First-principles data

## MoVTi₂N₂ (space group Imm2), -3% uniaxial strain parallel to [001]
HISS+SOC results
calculated energy gap: 0.00 eV

## M'-type gadolinium orthotantalate, -2% (001) biaxial strain
DFT (PBEsol) results
distance from gadolinium to the furthest atom in its first coordination sphere: 2.448 Å
out-of-plane strain ε⊥ for the (001) orientation: 1.502 %